Simulation summary

| Compound | Symmetry | Method | Result | lab value |
|---|---|---|---|---|
| monoclinic CaPu2B10O19 | C2 | r2SCAN shifted to the HSE06 gap | zero-frequency electronic refractive index 1.67; optical permittivity ε_opt 2.80; optical constant n at 589 nm 1.69; Δn (long-wavelength limit) 0.044; Δn at 589 nm 0.046; Abbe number (νd) 76 | - |
| C12H12CuN2O7S | P-1 | r2SCAN+rVV10 shifted to the HSE06 gap | zero-frequency electronic refractive index 1.75; optical permittivity ε_opt 3.06; optical constant n at 589 nm 1.79; Δn (long-wavelength limit) 0.161; Δn at 589 nm 0.185; Abbe number (νd) 26 | - |
| monoclinic PbSe3 | P2_1/m | r2SCAN shifted to the HSE06 gap with spin–orbit coupling | zero-frequency electronic refractive index 4.32; optical permittivity ε_opt 18.6; optical constant n at 589 nm 4.09; Δn (long-wavelength limit) 0.508; Δn at 589 nm 1.473; direct absorption edge (α = 1 μm⁻¹) 0.56 eV | - |
| orthorhombic sodium tetrathiotantalate | Fdd2 | r2SCAN shifted to the HSE06 gap | zero-frequency electronic refractive index 2.11; optical permittivity ε_opt 4.47; optical constant n at 589 nm 2.23; Δn (long-wavelength limit) 0.021; Δn at 589 nm 0.026; Abbe number (νd) 13 | - |
| monoclinic BiSbBr6 | C2 | r2SCAN shifted to the HSE06 gap with spin–orbit coupling | zero-frequency electronic refractive index 2.40; optical permittivity ε_opt 5.74; optical constant n at 589 nm 2.66; Δn (long-wavelength limit) 0.066; Δn at 589 nm 0.112; direct absorption edge (α = 1 μm⁻¹) 2.41 eV | - |
| triclinic KCrH4 | P-1 | r2SCAN shifted to the HSE06 gap | zero-frequency electronic refractive index 1.80; optical permittivity ε_opt 3.25; optical constant n at 589 nm 1.86; Δn (long-wavelength limit) 0.229; Δn at 589 nm 0.276; Abbe number (νd) 20 | - |
| monoclinic Na3Ni2GaO6 | C2/m | r2SCAN+U shifted to the HSE06 gap | zero-frequency electronic refractive index 2.10; optical permittivity ε_opt 4.43; optical constant n at 589 nm 2.26; Δn (long-wavelength limit) 0.455; Δn at 589 nm 0.588; direct absorption edge (α = 1 μm⁻¹) 2.45 eV | - |
| monoclinic BaLu6Ge7O24 | P2_1/m | r2SCAN shifted to the HSE06 gap | zero-frequency electronic refractive index 1.79; optical permittivity ε_opt 3.20; optical constant n at 589 nm 1.81; Δn (long-wavelength limit) 0.019; Δn at 589 nm 0.020; Abbe number (νd) 54 | - |
| breyite (calcium metasilicate) | P-1 | r2SCAN shifted to the HSE06 gap | zero-frequency electronic refractive index 1.65; optical permittivity ε_opt 2.73; optical constant n at 589 nm 1.67; Δn (long-wavelength limit) 0.007; Δn at 589 nm 0.007; Abbe number (νd) 69 | refractive index 1.632 (wollastonite, at 589 nm, single listed value), size of the birefringence 0.014 (wollastonite, at 589 nm, gamma minus alpha) |
| FeSnF4 | P-1 | r2SCAN+U shifted to the HSE06 gap | zero-frequency electronic refractive index 1.78; optical permittivity ε_opt 3.18; optical constant n at 589 nm 1.83; Δn (long-wavelength limit) 0.078; Δn at 589 nm 0.098; Abbe number (νd) 23 | - |
| monoclinic NaPb2YBr8 | P2/m | r2SCAN shifted to the HSE06 gap with spin–orbit coupling | zero-frequency electronic refractive index 2.04; optical permittivity ε_opt 4.17; optical constant n at 589 nm 2.14; Δn (long-wavelength limit) 0.021; Δn at 589 nm 0.022; Abbe number (νd) 13 | - |
| monoclinic tin sesquiselenide | Cc | r2SCAN+rVV10 shifted to the HSE06 gap | zero-frequency electronic refractive index 3.09; optical permittivity ε_opt 9.53; optical constant n at 589 nm 3.41; Δn (long-wavelength limit) 0.331; Δn at 589 nm 1.071; direct absorption edge (α = 1 μm⁻¹) 1.61 eV | - |
| Bi4V2O11 | P21/c | r2SCAN shifted to the HSE06 gap | zero-frequency electronic refractive index 2.33; optical permittivity ε_opt 5.44; optical constant n at 589 nm 2.44; Δn (long-wavelength limit) 0.030; Δn at 589 nm 0.039; Abbe number (νd) 17 | Bi2VO5.5 (alloy): refractive index 2.4 (film, at 532 nm) |
| monoclinic PbNp2Br8 | C2/m | r2SCAN+rVV10 shifted to the HSE06 gap | zero-frequency electronic refractive index 2.07; optical permittivity ε_opt 4.27; optical constant n at 589 nm 2.14; Δn (long-wavelength limit) 0.154; Δn at 589 nm 0.192; Abbe number (νd) 19 | - |
| Li2CdZrF8 | I-4 | r2SCAN shifted to the HSE06 gap | zero-frequency electronic refractive index 1.53; optical permittivity ε_opt 2.33; optical constant n at 589 nm 1.53; Δn (long-wavelength limit) 0.012; Δn at 589 nm 0.013; Abbe number (νd) 85 | - |
| tetragonal Tl2GaPaF8 | I-4m2 | r2SCAN shifted to the HSE06 gap | zero-frequency electronic refractive index 1.77; optical permittivity ε_opt 3.12; optical constant n at 589 nm 1.81; Δn (long-wavelength limit) 0.004; Δn at 589 nm 0.005; Abbe number (νd) 25 | - |